Calculated properties

| Compound | Space group | Case | Functional | Remark | Result |
|---|---|---|---|---|---|
| B2CTe | P3m1 | sheet, 3 layers | vdW-DF2 | doubtful: differences from other cells or methods may come from unequal k-meshes, smearings or other settings | electronic density of states near the Fermi level (within about 0.2 eV) 0.233 states/eV per atom |
| trigonal InAl2P3 | P3m1 | two-dimensional (2D) nanosheet, 2-layer slab | DFT (LDA) | - | electronic density of states near the Fermi level (within about 0.2 eV) 0.473 states/eV per atom |
| bismuth | - | slab model of the (0001) surface, approximately 8 Å thick | DFT-r2SCAN | - | electronic density of states near the Fermi level (within about 0.2 eV) 0.093 states/eV per atom |
| monoclinic NiAg2Cu2Al5 (010) surface | Cm | 4.1-Å-thick slab | DFT-PBE | - | electronic density of states near the Fermi level (within about 0.2 eV) 0.631 states/eV per atom |
| CrMo3C2N2 | P-6m2 | (11-20) surface, 5.6 Å film | DFT-PBE | doubtful | electronic density of states near the Fermi level (within about 0.2 eV) 0.785 states/eV per atom |
| ZrTiSi2 | - | slab model of the (100) surface, around 8 Å in thickness, indices relative to the ordered structure's axes, outermost Ti exchanged for Nb | WC | - | electronic density of states near the Fermi level (within about 0.2 eV) 0.660 states/eV per atom |
| orthorhombic zirconium disilicide (001) surface | Fddd | 11.2-Å-thick slab | DFT-PBE | - | electronic density of states near the Fermi level (within about 0.2 eV) 0.459 states/eV per atom |
| rhombohedral Al2CS (11-20) surface | R-3m | 8.0-Å-thick slab | PBE+D4 | doubtful | electronic density of states near the Fermi level (within about 0.2 eV) 0.068 states/eV per atom |
| MgPdO2 | R-3m | (10-10) surface, 5.3 Å film | DFT-PBEsol | - | electronic density of states near the Fermi level (within about 0.2 eV) 0.882 states/eV per atom |
| trigonal silver indium diselenide | P3m1 | - | DFT (LDA) | - | electronic density of states near the Fermi level (within about 0.2 eV) 0.187 states/eV per atom; VRH shear modulus G 10.78 GPa; Young's modulus E in the Hill approximation 30.42 GPa; single-crystal elastic constant C11 73.69 GPa; single-crystal elastic constant C12 56.23 GPa; single-crystal elastic constant C13 42.00 GPa |
| cubic elemental silver (111) surface | Fm-3m | 9.4-Å-thick slab | PBE+D3 | - | electronic density of states near the Fermi level (within about 0.2 eV) 0.300 states/eV per atom |
| rock-salt hafnium mononitride (001) surface | Fm-3m | 6.8-Å-thick slab | DFT-PBEsol | - | electronic density of states near the Fermi level (within about 0.2 eV) 0.329 states/eV per atom |
| monoclinic Zr2CN (010) surface | C2/m | 4.9-Å-thick slab | RPBE | - | electronic density of states near the Fermi level (within about 0.2 eV) 0.387 states/eV per atom |
| rhombohedral TiAlO3 | R3c | - | DFT (LDA) | - | electronic density of states near the Fermi level (within about 0.2 eV) 0.496 states/eV per atom; spin polarization near E_F 88.29 %; maximum spin magnetic moment on a single atom 0.665 μ_B |
| WGeSi | - | slab model of the (100) surface, ca. 8 Å thick, outermost germanium exchanged for platinum | DFT-PBE | - | electronic density of states near the Fermi level (within about 0.2 eV) 0.707 states/eV per atom |
| hexagonal barium disilicide (11-20) surface | P6/mmm | 12.3-Å-thick slab | DFT-PBEsol | - | electronic density of states near the Fermi level (within about 0.2 eV) 0.370 states/eV per atom |
| C54 TiSi2 | Fddd | (100) surface, 6.0 Å film | DFT-PBE | - | electronic density of states near the Fermi level (within about 0.2 eV) 0.694 states/eV per atom |
| tetragonal europium iron arsenide (101) surface | I4/mmm | 11.0-Å-thick slab | DFT-PBEsol | - | electronic density of states near the Fermi level (within about 0.2 eV) 1.496 states/eV per atom; spin polarization near E_F 40.32 %; maximum spin magnetic moment on a single atom 6.634 μ_B |
| RuNiAl2 | - | slab model of the (110) surface, approximately 10 Å thick | DFT-PBE | - | electronic density of states near the Fermi level (within about 0.2 eV) 0.556 states/eV per atom |
| NbMoCr2N2 | P4mm | (110) surface, 4.2 Å film | DFT (LDA) | doubtful | electronic density of states near the Fermi level (within about 0.2 eV) 1.002 states/eV per atom |
| NiIn2 | I4/mcm | (101) surface, 10.3 Å film | DFT-PBE | doubtful | electronic density of states near the Fermi level (within about 0.2 eV) 0.569 states/eV per atom |
| monoclinic HfSnS3Se | Cm | two-dimensional (2D) nanosheet, 1-layer | DFT (LDA) | - | electronic density of states near the Fermi level (within about 0.2 eV) 0.142 states/eV per atom |
| monoclinic FeTeS (010) surface | P21/c | 8.9-Å-thick slab | DFT-PBE | doubtful | electronic density of states near the Fermi level (within about 0.2 eV) 0.677 states/eV per atom |
| monoclinic MoReS3Se | Pm | two-dimensional (2D) nanosheet, 1-layer | PBE+D3(BJ) | - | electronic density of states near the Fermi level (within about 0.2 eV) 0.509 states/eV per atom |